Calculated properties

Compound  Case  Theory  Remark  Result
amorphous Si3N4 film surface with NH2 and NH site densities of 4.3 and 4.3 nm⁻², respectively  reaction Ru(tmm)(CO)3 → Ru(tmm)(CO)2* + CO (Ru(tmm)(CO)3 = tricarbonyl(trimethylenemethane)ruthenium) at a full inhibitor layer of 1,2-ethanedithiol (bound by ethanedithiol + NH2* → C2H5S2* + NH3; 3.4 per nm²), slab cell with a surface area of 1.16 nm²  HSE06-D3(BJ)//r²SCAN+rVV10  not checked against measurements; its edge-sharing tetrahedra may be unusually reactive; one patch of a glass that a learned potential made; the reference layer relaxed to a lower form; the slab has a lower form  transition-state energy relative to the separated reactants 1.92 eV; ΔE_TS, inhibited minus uninhibited surface, each at its best site 1.08 eV; reaction energy with the products still adsorbed, referenced to the separated reactants 1.84 eV; reaction energy between isolated reactants and isolated products 1.71 eV
pristine TiN(100)  MoO2Cl2 adsorbed on a full inhibitor layer of butylsilane (bound by SiH3(nBu) → SiC4H11* + ½ H2; 5.6 per nm²), lateral cell area 1.78 nm², under 10 Pa of gas  transition-state theory on rev-vdW-DF2//r²SCAN+rVV10  not checked against measurements; it binds more strongly between the inhibitors; with estimated vibrations  common logarithm of the fraction of sites occupied by the intact molecule at equilibrium at 400 °C, disregarding reactions -11.4
a-HfO2 (6.7 OH/nm²)  reaction O-H* + HfCl4 → O-HfCl3* + HCl at a full inhibitor layer of butanoic acid (bound by nPrCOOH + OH* → C4H7O2* + H2O; 5.0 per nm²), slab cell with a surface area of 1.19 nm²  ωB97M-V//r²SCAN+rVV10  not checked against measurements; a lower path may exist; from a constrained structure, not a true saddle; one patch of a glass that a learned potential made  transition-state energy relative to the separated reactants 2.52 eV; activation barrier from the adsorbed state 3.05 eV; ΔE_TS, inhibited minus uninhibited surface, each at its best site 4.12 eV
silicon (100) surface, 2×1 dimer reconstruction, with one hydrogen atom on each dimer atom  reaction Si-H* + MoO2(acac)2 → Si-(MoO2(acac)2·H)* (MoO2(acac)2 = bis(acetylacetonato)dioxomolybdenum), slab cell with a surface area of 2.36 nm²  r²SCAN+rVV10  this method missed its lab check on barriers; a spin crossing wasn't calculated; the path was followed in a higher electronic state  activation barrier from the adsorbed state 1.03 eV; transition-state energy relative to the separated reactants 0.24 eV
wurtzite CoO(0001) with 5.7 bridging OH per nm² (a model of cobalt's native oxide)  reaction O-H* + RuCpEt(CO)2 → O-Ru(C5H5)(CO)2* + C2H6 (RuCpEt(CO)2 = dicarbonyl(cyclopentadienyl)(ethyl)ruthenium), 1.40 nm² cell, gas at 10 Pa  transition-state theory on r²SCAN+rVV10  this method missed its lab check on sticking probabilities; with estimated vibrations  log10 of net reaction events per site per second at 150 °C, disregarding competing reactions -11.1; log10 of net reaction events per site per second at 250 °C, disregarding competing reactions -9.4; log10 of net reaction events per site per second at 350 °C, disregarding competing reactions -8.2; log10 of net reaction events per site per second at 450 °C, disregarding competing reactions -7.3
W (110), bare  SiH2I2 adsorbed on a full inhibitor layer of aniline (bound by aniline → C6H6N* + ½ H2; 2.7 per nm²), less one molecule per cell,, slab cell with a surface area of 1.48 nm²  optB88-vdW//r²SCAN+rVV10  not checked against measurements  molecular adsorption energy, E(surface + molecule) − E(surface) − E(molecule) -3.39 eV
Ru (0001), bare  tricarbonyl(trimethylenemethane)ruthenium adsorbed on a full inhibitor layer of imidazole (bound by imidazole → C3H3N2* + ½ H2; 4.4 per nm²), slab cell with a surface area of 1.57 nm²  transition-state theory on rev-vdW-DF2//r²SCAN+rVV10  not checked against measurements; with estimated vibrations  log10(k_des/s⁻¹) for molecular desorption at 150 °C 12.0
methylated amorphous SiO2 as a model for SiOCH, with 2.8 Si–CH3 nm⁻² and 1.4 OH nm⁻²  reaction O-H* + Al(iBu)3 → O-Al(iBu)2* + isobutane (Al(iBu)3 = triisobutylaluminium) at a full inhibitor layer of (dimethylamino)trimethylsilane (bound by SiMe3(NMe2) + H* → SiC3H9* + C2H7N; 0.7 per nm²), lateral cell area 1.45 nm², under 10 Pa of gas  transition-state theory on optB88-vdW//r²SCAN+rVV10  not checked against measurements; one patch of a glass that a learned potential made; the slab may have a lower form; with estimated vibrations  log10 of net reaction events per site per second at 150 °C, disregarding competing reactions -8.0; log10 of net reaction events per site per second at 250 °C, disregarding competing reactions -7.2; log10 of net reaction events per site per second at 350 °C, disregarding competing reactions -6.6
Cu (111), bare  reaction [C6H6N]* + AlCl3 → Cl* + [C6H6N]AlCl2 at a full inhibitor layer of aniline (bound by aniline → C6H6N* + ½ H2; 5.4 per nm²), lateral cell area 1.48 nm², under 10 Pa of gas  transition-state theory on optB88-vdW//r²SCAN+rVV10  not checked against measurements; a lower path may exist; a surface atom is drawn up, over an unknown barrier; an inhibitor lifts off the surface, over an unknown barrier; from a constrained structure, not a true saddle; includes a rearrangement of the surface; the final products' energy is unknown; with estimated vibrations  log10 of net reaction events per site per second at 150 °C, disregarding competing reactions -19.5; log10 of net reaction events per site per second at 250 °C, disregarding competing reactions -15.7; log10 of net reaction events per site per second at 350 °C, disregarding competing reactions -13.0
a-TiO2 with 4.1 OH nm⁻², bearing O-Ru(C5H5)* from O-H* + RuCp2 → O-Ru(C5H5)* + CpH  reaction Ru(C5H5)* + H2 → RuH(C5H5)* + H* (with that H on an atom that held the fragment), slab cell with a surface area of 1.46 nm²  r²SCAN+rVV10  not checked against measurements; one patch of a glass that a learned potential made; the path runs on past a lower product  reaction energy with the products still adsorbed, referenced to the separated reactants 0.19 eV
chlorine-passivated Si0.5Ge0.5(100)-(2×1) surface with a single Cl on every dimer atom  reaction Cl* + Si3H8 → SiH3* + SiH2(SiH3)Cl, slab cell with a surface area of 1.22 nm²  rev-vdW-DF2//r²SCAN+rVV10  not checked against measurements; one random arrangement of the alloy  reaction energy with the products still adsorbed, referenced to the separated reactants -0.70 eV; reaction energy between isolated reactants and isolated products -0.61 eV; desorption energy of the gaseous by-product 0.09 eV
a-MoO3 with 4.1 OH/nm² (Mo native oxide model)  reaction O-H* + RuCp2 → O-Ru(C5H5)* + CpH (RuCp2 = bis(cyclopentadienyl)ruthenium), slab cell with a surface area of 1.46 nm²  optB88-vdW//r²SCAN+rVV10  not checked against measurements; one patch of a glass that a learned potential made  reaction energy between isolated reactants and isolated products 0.56 eV
a-Al2O3 (7.2 OH/nm²)  reaction [C6H5N]H* + ZnEt2 → [C6H5N]ZnEt* + C2H6 (ZnEt2 = diethylzinc) at a full inhibitor layer of aniline (bound by aniline + OH* → C6H6N* + H2O; 4.5 per nm²), less one molecule per cell,, lateral cell area 1.11 nm², under 10 Pa of gas  transition-state theory on optB88-vdW//r²SCAN+rVV10  not checked against measurements; an unconfirmed saddle; crowded by its periodic images; one patch of a glass that a learned potential made; the separated products may be too high; the slab has a lower form; with estimated vibrations  log10 of net reaction events per site per second at 150 °C, disregarding competing reactions -12.1; log10 of net reaction events per site per second at 250 °C, disregarding competing reactions -10.2; log10 of net reaction events per site per second at 350 °C, disregarding competing reactions -8.8
hydroxylated wurtzite ZnO(0001), with 5.6 bridging OH per nm²  tetrakis(ethylmethylamido)hafnium adsorbed, 1.08 nm² cell  r²SCAN+rVV10  includes a rearrangement of the surface; the polar slab has an unscreened field  Δμ per cell on adsorption (positive for positive end outward) -0.77 e Å; adsorption-energy ZPE correction 0.17 eV; harmonic ΔS of adsorption at 250 °C and 1 bar -326 J/(mol K)
bare Ta(110)  reaction Hf(NMe2)4 → C8H23HfN4* + H* (by C-H scission; Hf(NMe2)4 = tetrakis(dimethylamido)hafnium), 1.23 nm² cell  rev-vdW-DF2//r²SCAN+rVV10  r2SCAN+rVV10 missed its lab check on barriers  activation barrier from the adsorbed state 0.41 eV; transition-state energy relative to the separated reactants -2.45 eV
native-oxide model for ruthenium consisting of a disordered RuO2 layer on Ru(0001) with 3.8 OH per square nanometre  reaction MoCl5 → MoCl4* + Cl* at a full inhibitor layer of aniline (bound by aniline + OH* → C6H6N* + H2O; 3.8 per nm²), lateral cell area 1.57 nm², under 10 Pa of gas  transition-state theory on optB88-vdW//r²SCAN+rVV10  not checked against measurements; from a constrained structure, not a true saddle; its electronic state is in doubt; one patch of a glass that a learned potential made; the adsorbed precursor is ionized, so this holds only at about one per cell; the top may be a constrained point on the way into the layer; with estimated vibrations  log10 k_fwd (k_fwd in s⁻¹, adsorbed reactant) at 400 °C 4.1
hexagonal-phase La2O3(0001) hydroxylated to 10.0 OH groups/nm²  reaction C6H6N* + H* → aniline at a full inhibitor layer of aniline (bound by aniline + OH* → C6H6N* + H2O; 3.3 per nm²), slab cell with a surface area of 1.20 nm²  optB88-vdW//r²SCAN+rVV10  r2SCAN+rVV10 missed its lab check on layers' densities and losses; other bonds change too; the slab has a lower form; the surface has many forms, and lower ones may exist  reaction energy to the separated products 1.45 eV; desorption energy of the gaseous by-product 1.10 eV